DFT results

RPBE//rev-vdW-DF2 gives the surface reaction Ni(CO)4_ads → Ni(CO)3_ads + CO_ads on NiSi2(111), Si termination (remark: the reactant is unbound in this method, so this means little) an activation energy from the adsorbed reactant of 0.98 eV. optB88-vdW//rev-vdW-DF2 predicts that the reaction Ru(C2H5)Cp(CO)2* → Ru(C2H5)Cp(CO)* + CO* on Ru(0001) (remark: the same calculation in rev-vdW-DF2 missed its lab check) has an activation energy from the adsorbed reactant of 0.05 eV and a transition-state energy referenced to the vapor-phase reactant of -2.59 eV. RPBE//rev-vdW-DF2 gives F–H bond breaking in HF* to yield F* and H* on Si-terminated IrSi(011) (crystal axes b < a < c) an activation energy from the adsorbed reactant of 0.29 eV and a transition-state energy referenced to the vapor-phase reactant of 0.16 eV. r2SCAN+rVV10//rev-vdW-DF2 gives SiBrCl* dissociation to SiCl* + Br* over the hexagonal MoSi2(10-11) surface with Si termination (remark: the same calculation in rev-vdW-DF2 missed its lab check; the surface itself rearranges) an activation energy from the adsorbed reactant of 0.32 eV. r2SCAN+rVV10//rev-vdW-DF2 predicts that the elementary step Co(PF3)4* → Co(PF3)3* + PF3* on CoSi(100) with mixed Co/Si termination (remark: the same calculation in rev-vdW-DF2 missed its lab check; the path may rise further; only an estimate, as no saddle converged; the slab's lower magnetic state isn't used) has an activation energy from the adsorbed reactant of 0.10 eV. RPBE//rev-vdW-DF2 predicts that decomposition of surface-bound SiCl3CH3 to SiCl2CH3* and Cl* on Ru/Si-terminated CsCl-type RuSi (110) (remark: DFT didn't follow the whole path; the reactant is unbound in this method, so this means little) has an activation energy from the adsorbed reactant of 0.93 eV. optB88-vdW//rev-vdW-DF2 gives the elementary step CH2NH2* + * → CH2* + NH2* on Rh(111) (remark: the same calculation in rev-vdW-DF2 missed its lab check) an activation energy from the adsorbed reactant of 1.57 eV. optB88-vdW//rev-vdW-DF2 gives the reaction Al(C2H5)3* → Al(C2H5)2* + C2H5* on Al-terminated RuAl(100) precovered with 1.9 tmm per nm² (1.07 nm² cell, tmm: trimethylenemethane) (remark: the same calculation in rev-vdW-DF2 missed its lab check on clean surfaces' barriers; the barrier may be too high, as the path starts above the reactants' lowest state) an activation energy from the adsorbed reactant of 1.07 eV, a transition-state energy referenced to the vapor-phase reactant of -0.64 eV and a ΔEa,app (covered − clean), with gas-phase reference states of 0.31 eV. r2SCAN+rVV10//rev-vdW-DF2 predicts that the loss of one H atom from adsorbed CH3NCH2 to the Mo(111) surface, leaving CH3NCH* and H* (remark: the same calculation in rev-vdW-DF2 missed its lab check) has an activation energy from the adsorbed reactant of 0.52 eV and a transition-state energy referenced to the vapor-phase reactant of -2.05 eV. optB88-vdW//rev-vdW-DF2 predicts that the reaction Al(CH3)2BrCl* → Al(CH3)BrCl* + CH3* on Al-terminated Al3Ti(110) (remark: the same calculation in rev-vdW-DF2 missed its lab check) has an activation energy from the adsorbed reactant of 0.97 eV. RPBE//rev-vdW-DF2 predicts that the reaction Ir(EtCp)(cod)* → Ir(cyclo[C(CHCH3)CHCHCHCH])(cod)* + H* on Ir(211) (cod: 1,5-cyclooctadiene) has an activation energy from the adsorbed reactant of 0.81 eV and a transition-state energy referenced to the vapor-phase reactant of 0.20 eV. rev-vdW-DF2 gives the elementary step C2H6* → C2H5* + H* at the Al/Ir-terminated (110) surface of IrAl (remark: this method missed its lab check) an activation energy from the adsorbed reactant of 0.59 eV and a transition-state energy referenced to the vapor-phase reactant of 0.37 eV.